At the HSE06 hybrid DFT level, tungsten molybdenum sulfide (WMoS4) (No. 38) shows an ε_∞ of 10.6, a refractive index of 3.25, a birefringence of 1.426, a R (below E_g) of 0.280 and an optical polarizability of 20.0 Å³ per formula unit.

According to HSE06 hybrid DFT, K3VO10S2 (No. 4) has an ε_∞ of 2.28, a refractive index of 1.51, a birefringence of 0.039, a R (below E_g) of 0.041 and an optical polarizability of 18.4 Å³ per formula unit.

According to HSE06 hybrid DFT, cesium thulium sulfide (CsTmS2) (No. 194) has an ε_∞ of 4.54, a refractive index of 2.13, a birefringence of 0.088, a R (below E_g) of 0.131 and an optical polarizability of 14.3 Å³ per formula unit.

At the r²SCAN and r²SCAN+rVV10 level, Sn2Se3S (No. 2) shows an ε_∞ of 7.73, an ionic permittivity of 6.73, a refractive index of 2.78, a birefringence of 0.588, a R (below E_g) of 0.222 and an optical polarizability of 25.7 Å³ per formula unit.

According to r²SCAN+U and HSE06, manganese vanadium oxide (Mn2VO5) (No. 15) has an ε_∞ of 5.24, an ionic permittivity of 9.73, a refractive index of 2.29, a birefringence of 0.232, a R (below E_g) of 0.154 and an optical polarizability of 13.8 Å³ per formula unit.

According to r2SCAN meta-GGA, Zn4B6O12Te (I-43m) has an ε_∞ of 3.50, an ionic permittivity of 4.62, a refractive index of 1.87, a birefringence of 0.000, a R (below E_g) of 0.092 and an optical polarizability of 25.3 Å³ per formula unit.

According to r²SCAN and r²SCAN+rVV10, Au2BaGeSe4 (No. 23) has an ε_∞ of 7.39, an ionic permittivity of 5.60, a refractive index of 2.72, a birefringence of 0.357, a R (below E_g) of 0.213 and an optical polarizability of 35.7 Å³ per formula unit.

At the HSE06 hybrid DFT level, neodymium cobalt platinum oxide (Nd2CoPtO6) (No. 14) shows an ε_∞ of 5.34, a refractive index of 2.31, a birefringence of 0.047, a R (below E_g) of 0.157 and an optical polarizability of 17.4 Å³ per formula unit.

According to r2SCAN meta-GGA, Al2S3 (aluminum sulfide) (No. 167) has an ε_∞ of 6.44, an ionic permittivity of 7.94, a refractive index of 2.54, a birefringence of 0.040, a R (below E_g) of 0.189 and an optical polarizability of 13.3 Å³ per formula unit.

At the HSE06 hybrid DFT level, strontium zirconium nitride (Sr4ZrN4) (No. 2) shows an ε_∞ of 5.26, a refractive index of 2.29, a birefringence of 0.065, a R (below E_g) of 0.154 and an optical polarizability of 24.9 Å³ per formula unit.

At the r²SCAN and HSE06 level, zinc manganese aluminum selenide (ZnMnAl4Se8) (No. 5) shows an ε_∞ of 5.42, an ionic permittivity of 2.57, a refractive index of 2.33, a birefringence of 0.007, a R (below E_g) of 0.159 and an optical polarizability of 49.1 Å³ per formula unit.

At the r2SCAN meta-GGA level, AlGeO3 (No. 162) shows an ε_∞ of 3.30, an ionic permittivity of 4.56, a refractive index of 1.82, a birefringence of 0.091, a R (below E_g) of 0.084 and an optical polarizability of 6.04 Å³ per formula unit.

At the r2SCAN meta-GGA level, olivine-type InLiGeO4 shows an ε_∞ of 3.44, an ionic permittivity of 6.59, a refractive index of 1.86, a birefringence of 0.027, a R (below E_g) of 0.090 and an optical polarizability of 8.76 Å³ per formula unit.

At the r2SCAN meta-GGA level, HfIn2TeO8 (No. 65) shows an ε_∞ of 4.19, an ionic permittivity of 15.3, a refractive index of 2.05, a birefringence of 0.164, a R (below E_g) of 0.118 and an optical polarizability of 18.5 Å³ per formula unit.

According to HSE06 hybrid DFT, barium niobium fluoride (Ba2NbF8) (No. 8) has an ε_∞ of 2.45, a refractive index of 1.57, a birefringence of 0.023, a R (below E_g) of 0.049 and an optical polarizability of 13.2 Å³ per formula unit.

At the r2SCAN meta-GGA level, YBa4SbO8 (No. 65) (remark: has imaginary modes) shows an ε_∞ of 3.86, a refractive index of 1.97, a birefringence of 0.040, a R (below E_g) of 0.106, an optical polarizability of 27.9 Å³ per formula unit and a maximum polar-mode LO frequency ω_LO of 695 cm^-1.

At the HSE06 hybrid DFT level, SeS (selenium monosulfide) (No. 19) shows an ε_∞ of 5.81, a refractive index of 2.41, a birefringence of 0.232, a R (below E_g) of 0.171 and an optical polarizability of 7.70 Å³ per formula unit.

According to r²SCAN and r²SCAN+rVV10, Ag2ZnSiTe4 (I-42m) has an ε_∞ of 9.73, an ionic permittivity of 2.19, a refractive index of 3.12, a birefringence of 0.063, a R (below E_g) of 0.265 and an optical polarizability of 41.8 Å³ per formula unit.

At the r²SCAN and r²SCAN+rVV10 level, thallium holmium telluride (TlHoTe2) (No. 166) shows an ε_∞ of 9.00, an ionic permittivity of 11.4, a refractive index of 3.00, a birefringence of 0.097, a R (below E_g) of 0.250 and an optical polarizability of 23.4 Å³ per formula unit.

According to HSE06 hybrid DFT, barium calcium titanium hydride (BaCa2Ti2H14) (No. 139) has an ε_∞ of 4.89, a refractive index of 2.21, a birefringence of 0.278, a R (below E_g) of 0.142 and an optical polarizability of 24.8 Å³ per formula unit.

According to HSE06 hybrid DFT, Sr2B5O9(OH)·H2O (No. 1) has an ε_∞ of 2.57, a refractive index of 1.60, a birefringence of 0.033, a R (below E_g) of 0.054 and an optical polarizability of 17.2 Å³ per formula unit.

According to HSE06 hybrid DFT, Co2(OH)3Cl (cobalt hydroxychloride) (No. 12) has an ε_∞ of 3.03, a refractive index of 1.74, a birefringence of 0.032, a R (below E_g) of 0.073 and an optical polarizability of 9.46 Å³ per formula unit.

According to HSE06 hybrid DFT, bismuth molybdenum oxide (Bi14MoO24) (No. 1) has an ε_∞ of 4.91, a refractive index of 2.22, a birefringence of 0.021, a R (below E_g) of 0.143 and an optical polarizability of 89.9 Å³ per formula unit.

According to HSE06 hybrid DFT, Ba5OS4 (No. 79) has an ε_∞ of 4.22, a refractive index of 2.05, a birefringence of 0.003, a R (below E_g) of 0.119 and an optical polarizability of 37.6 Å³ per formula unit.

At the HSE06 hybrid DFT level, CsBrF6 (R-3) shows an ε_∞ of 2.35, a refractive index of 1.53, a birefringence of 0.020, a R (below E_g) of 0.044 and an optical polarizability of 10.6 Å³ per formula unit.

At the r2SCAN meta-GGA level, BaZnAsF (P4/nmm) shows an ε_∞ of 6.95, an ionic permittivity of 9.48, a refractive index of 2.64, a birefringence of 0.673, a R (below E_g) of 0.203 and an optical polarizability of 13.6 Å³ per formula unit.

According to HSE06 hybrid DFT, triclinic cobalt metavanadate has an ε_∞ of 5.12, a refractive index of 2.26, a birefringence of 0.184, a R (below E_g) of 0.150 and an optical polarizability of 13.7 Å³ per formula unit.

According to r2SCAN meta-GGA, potassium praseodymium palladium oxide (KPrPdO3) (No. 12) has an ε_∞ of 5.11, an ionic permittivity of 7.71, a refractive index of 2.26, a birefringence of 0.521, a R (below E_g) of 0.149 and an optical polarizability of 13.1 Å³ per formula unit.

According to r2SCAN meta-GGA, double half-Heusler InNi2Ti2Sb has an ε_∞ of 23.0, an ionic permittivity of 7.42, a refractive index of 4.79, a birefringence of 0.011, a R (below E_g) of 0.429 and an optical polarizability of 21.6 Å³ per formula unit.

According to HSE06 hybrid DFT, magnesium gold fluoride (MgAuF5) (No. 2) has an ε_∞ of 2.34, a refractive index of 1.53, a birefringence of 0.192, a R (below E_g) of 0.044 and an optical polarizability of 7.03 Å³ per formula unit.

At the HSE06 hybrid DFT level, In7GeIrO8 (F-43m) shows an ε_∞ of 6.13, a refractive index of 2.48, a birefringence of 0.000, a R (below E_g) of 0.180 and an optical polarizability of 39.5 Å³ per formula unit.

At the PBEsol+U level, yttrium iridium oxide (Y5Ir2O12) (No. 12) (remark: has imaginary modes) shows an ε_∞ of 21.8, a refractive index of 4.66, a birefringence of 5.044, a R (below E_g) of 0.419, an optical polarizability of 51.6 Å³ per formula unit and a maximum polar-mode LO frequency ω_LO of 683 cm^-1.